Computed values

compound & symmetry & case & functional & formation enthalpy [eV] \\
\hline
HfSn3S7Se & P3m1 & neutral S vacancy (site 1 of 7), 36-atom cell, from the pure elements & PBE+D3(BJ) & 3.98 \\